DFT results

AcLaTl2Se2S2 (P2/m, no. 10) by optB86b-vdW (remark: doubtful) -> m_e* 0.77 m_0
Mn2CrSn (F-43m, no. 216) by PBEsol -> spin polarization near the Fermi level -38.74 %
double perovskite Ba2LuTaO6 by r2SCAN -> formation enthalpy -3.49 eV per atom
CdSnSeO6 (P312, no. 149) by SevenNet-l3i5 (machine-learned potential) -> V/N 12.8 A^3/atom
LaIn (Cmcm, no. 63) by MACE-MPA-0 (machine-learned potential) (remark: without LO-TO splitting) -> highest-frequency Γ mode without LO–TO splitting 128 1/cm
InGe2SbSe5 (P3m1, no. 156) by r2SCAN+rVV10 -> V/N 25.1 A^3/atom
Mg2AlNO2 (Cmc2_1, no. 36) by HSE06 -> computed direct gap E_g,dir 4.346 eV
HfIn3N4 (Pm-3m), +1.6% biaxial strain in the (110) plane, other dimensions held by HSE06 -> DOS within ~0.2 eV of E_F 0.246 states/eV per atom, strain energy E_s 7.651 meV/atom, average of the two in-plane principal stresses (tension taken as positive) 5.879 GPa